Simulation summary

According to MACE-MPA-0 (machine-learned potential), Pt3Se2S6 in P1 (remark: doubtful: the cell and its end members may not have kept one structure) has an energy of mixing ΔE<sub>mix</sub> (reference states: Pt<sub>3</sub>Se<sub>8</sub> and Pt<sub>3</sub>S<sub>8</sub>, both in space group R-3) of 22.21 meV atom⁻¹.

At the MACE-MPA-0 (machine-learned potential) level, LaLuO<sub>6</sub>Y<sub>2</sub> in P3m1 (-1.5% biaxial (0001) strain at constant perpendicular cell length) shows an elastic strain energy of 7.375 meV atom⁻¹ and a direction-averaged in-plane stress σ<sub>ip</sub> (positive for tension) of -5.772 GPa.

At the r2SCAN level, Ag<sub>4</sub>AlGe<sub>2</sub>PbSr<sub>2</sub> in C2 shows an enthalpy of formation of -0.3 eV per atom.

At the GFN1-xTB (tight binding) level, Ge<sub>6</sub>Si<sub>3</sub>Sn in Cm ([010], [100] shear strain component = +1.12%) (remark: without LO-TO splitting) shows a highest-frequency Γ mode without LO–TO splitting of 348 cm-1.

At the PET-OMat-S (machine-learned potential) level, Au<sub>4</sub>In<sub>2</sub>La<sub>5</sub>Y in I4mm (remark: without LO-TO splitting) shows a highest-frequency Γ mode without LO–TO splitting of 140 cm-1.

At the optB88-vdW level, AsF<sub>6</sub>NS<sub>2</sub> in C2/m (under an applied pressure of 1.5 GPa) shows a softest optical mode frequency at q = 0 (negative if unstable) of 78.72 cm-1.

At the PBEsol level, HgMn3STe3 in C2 shows an atomic volume of 28 Å³ per atom.

At the LDA (VWN) level, half-Heusler HfPdSn in F-43m ((111) in-plane biaxial strain of +2.4%) shows a calculated band gap of 0.2 eV.

At the r2SCAN+D3(BJ) level, 1T-titanium disulfide ([1-100], [11-20] shear strain component = +2.4%) (remark: without LO-TO splitting) shows a highest-frequency Γ mode without LO–TO splitting of 380 cm-1.

According to r2SCAN, Ba<sub>2</sub>CaS<sub>4</sub>Sr in P2/m (remark: without LO-TO splitting) has a highest-frequency Γ mode without LO–TO splitting of 252 cm-1.

At the rVV10 level, Hf<sub>2</sub>Se<sub>2</sub>TaTe<sub>6</sub>Zr in P1 shows a B<sub>0</sub> of 31 GPa.

At the MS2 level, AlZn3 in R-3m (+3% biaxial strain in the (0001) plane, other dimensions held) shows a calculated band gap of 0.0 eV.

At the WC level, tetranickel nitride in Pm-3m ((001) in-plane biaxial strain of +1.2%) shows a density of states within about 0.2 eV of the Fermi energy of 1.686 states/eV per atom, a degree of spin polarisation around E<sub>F</sub> of -45.95 %, a maximum spin magnetic moment on a single atom of 0.658 μ_B, an elastic strain energy of 4.298 meV atom⁻¹ and a direction-averaged in-plane stress σ<sub>ip</sub> (positive for tension) of 4.933 GPa.

At the PBEsol level, Ru2Si in Fm-3m shows a ρ of 8.867 g/cm³, a mean distance to the closest neighbouring atom of 2.410 Å, a unit-cell edge length a of 5.566 Å and a ⟨d<sub>NN</sub>⟩ (Ru site, 4-fold coordination) of 2.410 Å. Measurements on Ru2Si (orthorhombic, Pnma) find a density of 9.75 g/cm³.

At the PBEsol level, BiGaSSe<sub>3</sub> in P1 shows a calculated minimum direct band gap of 1.228 eV.

At the MS-PBEl level, PPt<sub>3</sub>Y in P4mm ((001) in-plane biaxial strain of -1%) shows a density of states within about 0.2 eV of the Fermi energy of 0.389 states/eV per atom, an elastic strain energy of 3.296 meV atom⁻¹ and a direction-averaged in-plane stress σ<sub>ip</sub> (positive for tension) of -3.199 GPa.